Computed values

Ta₂CrCo₃ (R-3m)
functional: r²SCAN
shortest Cr–Co bond length: 2.40 Å
shortest Ta–Co bond length: 2.81 Å

Tl₈Br₃Cl₄ (C2/m)
functional: r²SCAN+rVV10
shortest Tl–Cl bond length: 3.14 Å
shortest Tl–Br bond length: 3.20 Å

NaPu(CO₃)₂ (Pmc2₁)
functional: r²SCAN
shortest C–O bond length: 1.28 Å
shortest Na–O bond length: 2.30 Å
shortest Pu–O bond length: 2.44 Å

NbCuZn (I4mm)
functional: r²SCAN
shortest Cu–Zn bond length: 2.52 Å
shortest Nb–Cu bond length: 2.76 Å